Simulation summary

## Al(111) surface carrying 14.5 adsorbed sulfur atoms per nm², with no termination before adsorption, 0.83 nm² slab cell
r2SCAN+rVV10 results
remark: a rebuilt layer, which a real surface needn't reach
pre-modification mean Bader charge, lifted surface Al bonded to 4 added S: 0.01 e
post-modification mean Bader charge, lifted surface Al bonded to 4 added S: 2.34 e

## pristine AlN(10-10) after adsorption of 3.2 HF/nm², 0.93 nm² slab cell
r2SCAN+rVV10 results
q_N from Bader analysis before modification, averaged over surface N that will bond to 1 added H: -2.42 e
mean net atomic charge (Bader) after modification, surface N with 1 added H neighbors: -2.07 e
⟨d(N–Al)⟩ of the intact back bonds before modification for surface N bonded to 1 of the added H atoms: 1.804 Å
average length of the unbroken N–Al back bonds after surface modification, for surface N atoms with 1 added H attached: 1.888 Å

## initially adsorbate-free monoclinic HfO2(001) (restructured, HF uptake of 5.7 molecules nm⁻²), 1.05 nm² slab cell
r2SCAN+rVV10 results
remark: a rebuilt layer, which a real surface needn't reach
q_Hf from Bader analysis before modification, averaged over surface Hf that will bond to 1 added F: 2.65 e
mean net atomic charge (Bader) after modification, surface Hf with 1 added F neighbors: 2.74 e
⟨d(Hf–O)⟩ of the intact back bonds before modification for surface Hf bonded to 1 of the added F atoms: 2.096 Å
average length of the unbroken Hf–O back bonds after surface modification, for surface Hf atoms with 1 added F attached: 2.123 Å

## hydroxylated α-Al2O3(0001) with 15.3 bridging OH/nm², after substitution of 5.1 OH/nm² by Br, 1.37 nm² slab cell
r2SCAN+rVV10 results
remark: a rebuilt layer, which a real surface needn't reach
pre-modification mean Bader charge, lifted surface Al bonded to 3 added Br: 2.60 e
post-modification mean Bader charge, lifted surface Al bonded to 3 added Br: 2.45 e

## reorganized amorphous SiO2 surface with free OH sites after HF adsorption to a coverage of 4.1 nm⁻², 1.45 nm² slab cell
r2SCAN+rVV10 results
remark: a rebuilt layer, which a real surface needn't reach; one patch of a glass that a learned potential made
pre-modification mean Bader charge, lifted surface Si bonded to 1 added F: 3.35 e
post-modification mean Bader charge, lifted surface Si bonded to 1 added F: 3.36 e
mean intact Si–O back-bond length prior to modification for a raised surface Si atom that binds 1 added F: 1.639 Å
⟨d(Si–O)⟩ after modification (unbroken back bonds, lifted surface Si bound to 1 added F): 1.612 Å

## β-Si3N4(10-10) after adsorption of 13.6 chlorine atoms per nm² on the clean surface, 1.32 nm² slab cell
r2SCAN+rVV10 results
remark: a rebuilt layer, which a real surface needn't reach
q_Si from Bader analysis before modification, averaged over surface Si that will bond to 1 added Cl: 3.14 e
mean net atomic charge (Bader) after modification, surface Si with 1 added Cl neighbors: 3.15 e
⟨d(Si–N)⟩ of the intact back bonds before modification for surface Si bonded to 1 of the added Cl atoms: 1.716 Å
average length of the unbroken Si–N back bonds after surface modification, for surface Si atoms with 1 added Cl attached: 1.738 Å

## Ru(0001) surface carrying 1.3 adsorbed nitrogen atoms per nm², with no termination before adsorption, 0.76 nm² slab cell
r2SCAN+rVV10 results
q_Ru from Bader analysis before modification, averaged over surface Ru that will bond to 1 added N: -0.06 e
mean net atomic charge (Bader) after modification, surface Ru with 1 added N neighbors: 0.25 e
mean interatomic distance, prior to modification, along the Ru–Ru back bonds that stay intact, for surface Ru binding 1 added N: 2.656 Å
post-modification average Ru–Ru back-bond distance (unbroken bonds) at surface Ru sites with 1 added N: 2.705 Å

## initially bare bixbyite In2O3(111), after adsorbing 3.4 HF per nm², 1.78 nm² cell
r2SCAN+rVV10 results
remark: a rebuilt layer, which a real surface needn't reach
q_In from Bader analysis before modification, averaged over surface In that will bond to 1 added F: 1.90 e
mean net atomic charge (Bader) after modification, surface In with 1 added F neighbors: 1.98 e
⟨d(In–O)⟩ of the intact back bonds before modification for surface In bonded to 1 of the added F atoms: 2.159 Å
average length of the unbroken In–O back bonds after surface modification, for surface In atoms with 1 added F attached: 2.193 Å

## Si(110), each top Si atom capped by one H, after adsorption of 4.8 HCl nm⁻², 1.25 nm² slab cell
r2SCAN+rVV10 results
remark: a rebuilt layer, which a real surface needn't reach
q_Si from Bader analysis before modification, averaged over surface Si that will bond to 1 added H: -0.01 e
mean net atomic charge (Bader) after modification, surface Si with 1 added H neighbors: 0.68 e
mean interatomic distance, prior to modification, along the Si–Si back bonds that stay intact, for surface Si binding 1 added H: 2.353 Å
post-modification average Si–Si back-bond distance (unbroken bonds) at surface Si sites with 1 added H: 2.339 Å

## Cu(111) surface carrying 6.1 adsorbed hydrogen atoms per nm², with no termination before adsorption, 0.66 nm² slab cell
r2SCAN+rVV10 results
q_Cu from Bader analysis before modification, averaged over surface Cu that will bond to 1 added H: -0.03 e
mean net atomic charge (Bader) after modification, surface Cu with 1 added H neighbors: 0.08 e
mean interatomic distance, prior to modification, along the Cu–Cu back bonds that stay intact, for surface Cu binding 1 added H: 2.513 Å
post-modification average Cu–Cu back-bond distance (unbroken bonds) at surface Cu sites with 1 added H: 2.519 Å

## a rearranged form of fluorinated rutile TiO2(110), with terminal F and bridging F, after adsorbing 3.5 HF per nm², 1.15 nm² cell
r2SCAN+rVV10 results
remark: a rebuilt layer, which a real surface needn't reach; sensitive to the slab's thickness
q_Ti from Bader analysis before modification, averaged over surface Ti that will bond to 1 added F: 2.36 e
mean net atomic charge (Bader) after modification, surface Ti with 1 added F neighbors: 2.42 e
avg. length of intact Ti–F/Ti–O back bonds, before modification, surface Ti binding 1 added F: 1.949 Å
mean back-bond length after the modification step for surface titanium bearing 1 added F (intact bonds to fluorine and oxygen only): 1.956 Å

## initially bare TiN(111), ending in Ti, after replacing 6.5 N per nm² by 3 Cl each, 0.93 nm² slab cell
r2SCAN+rVV10 results
remark: a rebuilt layer, which a real surface needn't reach; r2SCAN+rVV10's magnetism here may be an artefact; the slab may be too thin
q_Ti from Bader analysis before modification, averaged over surface Ti that will bond to 1 added Cl: 1.42 e
mean net atomic charge (Bader) after modification, surface Ti with 1 added Cl neighbors: 1.21 e
⟨d(Ti–N)⟩ of the intact back bonds before modification for surface Ti bonded to 1 of the added Cl atoms: 2.096 Å
average length of the unbroken Ti–N back bonds after surface modification, for surface Ti atoms with 1 added Cl attached: 2.074 Å

## a rearranged form of fluorinated monoclinic ZrO2(-111), with F, after replacing 4.5 O per nm² by 2 F each, 1.33 nm² cell
r2SCAN+rVV10 results
remark: a rebuilt layer, which a real surface needn't reach
q_Zr from Bader analysis before modification, averaged over surface Zr that will bond to 1 added F: 2.71 e
mean net atomic charge (Bader) after modification, surface Zr with 1 added F neighbors: 2.73 e
avg. length of intact Zr–F/Zr–O back bonds, before modification, surface Zr binding 1 added F: 2.159 Å
mean back-bond length after the modification step for surface zirconium bearing 1 added F (intact bonds to fluorine and oxygen only): 2.137 Å

## pristine GaN(10-10) after adsorption of 6.1 HF/nm², 0.99 nm² slab cell
r2SCAN+rVV10 results
q_N from Bader analysis before modification, averaged over surface N that will bond to 1 added H: -1.59 e
mean net atomic charge (Bader) after modification, surface N with 1 added H neighbors: -1.51 e
⟨d(N–Ga)⟩ of the intact back bonds before modification for surface N bonded to 1 of the added H atoms: 1.858 Å
average length of the unbroken N–Ga back bonds after surface modification, for surface N atoms with 1 added H attached: 1.941 Å

## wurtzite ZnO(10-10) (initially clean) at a coverage of 6.0 HCl/nm², 1.34 nm² slab cell
r2SCAN+rVV10 results
q_Zn from Bader analysis before modification, averaged over surface Zn that will bond to 2 added Cl: 1.24 e
mean net atomic charge (Bader) after modification, surface Zn with 2 added Cl neighbors: 1.28 e
⟨d(Zn–O)⟩ of the intact back bonds before modification for surface Zn bonded to 2 of the added Cl atoms: 1.888 Å
average length of the unbroken Zn–O back bonds after surface modification, for surface Zn atoms with 2 added Cl attached: 2.064 Å

## hydroxylated β-Ga2O3(010) slab with initial terminal and bridging OH densities of 5.8 and 5.8 nm⁻², respectively, and F in place of 2.9 OH per nm², 1.37 nm² slab cell
r2SCAN+rVV10 results
q_Ga from Bader analysis before modification, averaged over surface Ga that will bond to 1 added F: 2.00 e
mean net atomic charge (Bader) after modification, surface Ga with 1 added F neighbors: 2.04 e
⟨d(Ga–O)⟩ of the intact back bonds before modification for surface Ga bonded to 1 of the added F atoms: 1.939 Å
average length of the unbroken Ga–O back bonds after surface modification, for surface Ga atoms with 1 added F attached: 1.930 Å

## a rearranged form of amorphous InGaZnO4 with OH, after replacing 6.9 OH per nm² by F, 1.16 nm² cell
r2SCAN+rVV10 results
remark: one patch of a glass that a learned potential made
q_Ga from Bader analysis before modification, averaged over surface Ga that will bond to 1 added F: 1.95 e
mean net atomic charge (Bader) after modification, surface Ga with 1 added F neighbors: 1.99 e
⟨d(Ga–O)⟩ of the intact back bonds before modification for surface Ga bonded to 1 of the added F atoms: 1.865 Å
average length of the unbroken Ga–O back bonds after surface modification, for surface Ga atoms with 1 added F attached: 1.855 Å